LuSe2 (P4/nmm): theory against experiment

Lattice constant a
- calculated, r2SCAN meta-GGA: 4.017 Å
- expt.: 3.936 Å (Cu2Sb type)

Lattice constant c
- calculated, r2SCAN meta-GGA: 8.16 Å
- expt.: 8.147 Å (Cu2Sb type)